{"compound": "grain boundary diffusion of Mo along the Σ5 (210)[001] symmetric tilt grain boundary in fcc Rh", "method": "r2SCAN", "remark": "this method missed its lab check", "migration energy of the Mo–vacancy pair on Rh sites along [001] [eV]": 1.29, "migration energy of the Mo–vacancy pair on Rh sites along [1-20] [eV]": 1.57, "activation energy for migration of the Mo interstitial or interstitialcy along [001] [eV]": 0.96, "activation energy for migration of the Mo interstitial or interstitialcy along [1-20] [eV]": 1.29}